Computed values

| compound | space group | case | theory | remark | result |
|---|---|---|---|---|---|
| Zr5Te4 | I4/m | (110) surface, 7.6 Å film | r2SCAN | - | density of states N(E) averaged over approximately E<sub>F</sub> ± 0.2 eV 0.428 states/eV per atom |
| ZrTiN2 | P4/mmm | (110) surface, 6.6 Å film | PBEsol | - | density of states N(E) averaged over approximately E<sub>F</sub> ± 0.2 eV 0.422 states/eV per atom |
| tetragonal germanium arsenide(1 0 0) surface | - | 16.8 Å thick film | PBE | doubtful | density of states N(E) averaged over approximately E<sub>F</sub> ± 0.2 eV 0.386 states/eV per atom |
| HfMoN<sub>2</sub> | P-6m2, hexagonal | - | PBEsol | - | density of states N(E) averaged over approximately E<sub>F</sub> ± 0.2 eV 0.614 states/eV per atom; ⟨v<sub>F</sub>⟩ 2.893 10⁵ m/s |
| Ru<sub>2</sub>N | R-3m, rhombohedral | - | WC | - | density of states N(E) averaged over approximately E<sub>F</sub> ± 0.2 eV 1.002 states/eV per atom; ⟨v<sub>F</sub>⟩ 4.627 10⁵ m/s |
| Fe2AsI | P4mm | sheet, 4 layers | rev-vdW-DF2 | - | density of states N(E) averaged over approximately E<sub>F</sub> ± 0.2 eV 0.638 states/eV per atom; spin polarisation of the electronic states near the Fermi level -1.54 %; largest on-site spin moment 2.362 μ_B |
| cadmium oxide | - | (001) thin film, approximately 12 Å thick | PBE | doubtful | density of states N(E) averaged over approximately E<sub>F</sub> ± 0.2 eV 0.051 states/eV per atom |
| SnSeTe(11-20) surface | P3m1, trigonal | 4.1 Å thick film | PBE | - | density of states N(E) averaged over approximately E<sub>F</sub> ± 0.2 eV 0.687 states/eV per atom |